We ran r2SCAN-D4//ωB97X-D3(BJ) on the gas-phase dissociative electron attachment e⁻ + Co(CO)2(NO)(PMe3) → Co(CO)2(PMe3)⁻ + NO (remark: not checked against measurements; the double hybrid and the other functionals disagree) and found that its thermodynamic threshold (T = 0 K) is 1.67 eV.